Simulation summary

vdW-DF3-opt1 predicts that Rb2HfIBr5 [I4mm] (+2.25% shear strain between [110] and [001]) has a strain energy of 0.588 meV/atom and a shear stress of 0.250 GPa.